First-principles data

| compound | symmetry | case | method | remark | result |
|---|---|---|---|---|---|
| β-silicon nitride | P6$_3$/m, No. 176 | As replacing N, on the N site with 3 Si neighbours at a mean 1.74 Å, net spin 1 μB at charge -1 and 0 μB at charge -2, in a metastable form at charge -2 | HISS | one charge is never the lowest (negative U); such values missed their lab check | emission width at 0 K (hole capture at charge -2) 0.79 eV |
| AlTa$_4$C$_3$ | P6$_3$/mmc, No. 194 | r2SCAN structure | r²SCAN + SOC | - | product ρλ of resistivity and mean free path (constant mean free path, along a) 17.4 ×10⁻¹⁶ Ω m²; product ρλ of resistivity and mean free path (constant mean free path, along c) 27.8 ×10⁻¹⁶ Ω m²; product ρλ of resistivity and mean free path (constant mean free path, from the conductivity's mean over directions) 19.9 ×10⁻¹⁶ Ω m² |
| ZnTe (zinc telluride) | F$\bar{4}$3m, No. 216 | Co interstitial | r²SCAN+rVV10 | a lower state may be missing | unpaired electrons (charge +1) 2; unpaired electrons (charge 0) 1; unpaired electrons (charge -2) 1; local moment on the Co atom (charge +1, in its PAW sphere) 1.89 μB; local moment on the Co atom (charge 0, in its PAW sphere) 1.18 μB; local moment on the Co atom (charge -2, in its PAW sphere) 0.90 μB |
| gaseous AsCl2(NHtBu) | - | name: (tert-butylamino)dichloroarsine | r²SCAN-D4//ωB97X-D3(BJ) | not checked against measurements | vertical ionization energy 8.99 eV; adiabatic electron affinity 1.43 eV; anion vertical detachment energy 2.87 eV |
| the aqueous cleavage of the Si-N bond of Si(NH2)3-N(CH3)SiH3 (a cluster model of SiCN) by H3PO4 | - | 3 further explicit waters, etchant at 1 mol/L, an alternative to the lowest path found, associative path | ωB97M-V/C-PCM//B3LYP-D4 | this method missed its lab check; ωB97M-V's Si-N barriers are far below those from measured etch rates | Gibbs energy barrier at 25 °C (largest rise from the reactants or any minimum reached first) 35.5 kJ/mol |
| near-interfacial V_O defect containing 2 added H atoms, m-HfO$_2$(001) on a-SiO$_2$ | - | 1.5 Å into the monoclinic HfO2 from interface 1 | HSE06 | one site in one model; a metastable level; this method missed its lab check | transition level above valence band of monoclinic HfO2 (+2/+1) 4.68 eV; transition level above valence band of monoclinic HfO2 (+1/0) 2.84 eV |
| amorphous In-Ga-Zn oxide (In:Ga:Zn = 1:3:2) | - | Ga atom (bonded to 5 O; 2.55 Å from the defect) at interstitial H (charge -1; as a hydroxyl; nearest metals Zn at 2.4 Å, Zn at 2.5 Å, Ga at 2.5 Å, Zn at 2.8 Å and In at 3.1 Å) | r²SCAN | such values missed their lab check; a learned potential made the glass; metals trap two of the electrons, and in HSE06 such forms are almost never as stable as charge +1; includes a lasting rearrangement of the glass | quadrupole coupling C_Q of ⁷¹Ga 14.1 MHz; field-gradient asymmetry η 0.81 |
| amorphous HfO$_2$ with 6.7 OH per 100 Å² of surface | - | reaction O-H* + HfCl4 → O-HfCl3* + HCl at a full inhibitor layer of trimethoxy(propyl)silane (bound by Si(nPr)(OMe)3 + H* → SiC5H13O2* + CH4O; 2.5 per nm²), 1.19 nm² cell, gas at 10 Pa | transition-state theory on HSE06-D3(BJ)//r²SCAN+rVV10 | not checked against measurements; from a constrained structure, not a true saddle; one patch of a glass that a learned potential made; the true top may be higher; with estimated vibrations | log10 of the rate constant of the reaction from the adsorbed state in s⁻¹ (250 °C) -2.2 |
| Ru(0001)-(2×2) with 0.25 ML of O in hcp sites | - | O atom (bonded to C, and to Ru of the surface) of intact adsorbed CF3COOH, coverage 0.99 per nm² | r²SCAN ΔSCF on r²SCAN+rVV10 geometries | its lab check passed, but had no case like this | core-level O 1s binding energy (from the Fermi level, calibrated to one measured line) 532.34 eV |
| Si-precovered Rh(111) (15.9 Si per nm²) with adsorbed SiCl | - | 1.01 nm² cell | rev-vdW-DF2 | - | net Bader charge on the adsorbate 0.08 e; work function change on adsorption -0.09 eV; highest harmonic wavenumber of the adsorbate 560 cm-1 |
| hexagonal lanthanum oxide | P$\bar{3}$m1, No. 164 | H interstitial next to the H interstitial, charge -1, spin 1/2, about C2 symmetry, nucleus: H with 6 O at 2.46 to 2.47 Å and 6 La at 2.71 to 2.77 Å, part of the defect and with the most spin | HSE06 | this charge is never the stable one | principal ¹H hyperfine value (smallest in size) 1160 MHz; principal ¹H hyperfine value (middle in size) 1161 MHz; principal ¹H hyperfine value (largest in size) 1167 MHz |
| added oxygen atom in amorphous W$_2$N | - | in one cell, at the most stable site, with nearby atoms W 1.99, W 2.05, W 2.25, N 2.27 Å away, without zero-point energy | RPBE on rescaled r²SCAN geometries | not checked against measurements; a cell of the glass isn't fully settled; a learned potential made the glass | solution energy at the most stable site (per atom, from triplet O2 gas) -2.07 eV |
| D88 pentatitanium trisilicide | - | - | optB88-vdW//rev-vdW-DF2 | not checked against measurements | harmonic free energy of formation at 200 °C -0.692 eV/atom; harmonic free energy of formation at 300 °C -0.688 eV/atom; harmonic free energy of formation at 400 °C -0.684 eV/atom |
| the reaction SiH3F* → SiH2F* + H* on Mo(111) | - | - | optB88-vdW//rev-vdW-DF2 | not checked against measurements | reaction energy (each species adsorbed separately) -1.43 eV |
| brookite TiO2 with 1 Sr for Ti and 1 O vacancy in 16 formula units | - | lowest arrangement found, stress-free, space group P1 | r²SCAN+rVV10 | not checked against measurements; the brookite cell is partly reconstructed; the brookite cell's phonons weren't tested | shortest lattice constant 5.142 Å; middle lattice constant 5.448 Å; longest lattice constant 9.294 Å; volume per formula unit 32.54 Å³; largest displacement from an ideal site 1.09 Å |
| a single Co adatom on Si(111), with one CH3 on each top Si atom | - | unreacted with the surface | rev-vdW-DF2 | the same calculation in r2SCAN+rVV10 missed its lab check; an atom lies within the surface | binding energy against the free atom (positive if bound) 3.60 eV |